With DFT-LDA, we obtain for Pb3CdSe4 in R-3m (remark: doubtful: it includes the strain energy of another functional's geometry) a formation energy from the elements of -0.6 eV/atom. With r²SCAN, we obtain for YInH<sub>6</sub> in R-3m, #166 a formation energy from the elements of 0.1 eV/atom. With GGA-PBEsol, we obtain for SrCaZnBiAs in Cmc2<sub>1</sub>, #36 a formation energy from the elements of -0.9 eV/atom. With r²SCAN, we obtain for Rb<sub>2</sub>CaThTe<sub>4</sub> in P2/m, #10 a formation energy from the elements of -1.6 eV/atom.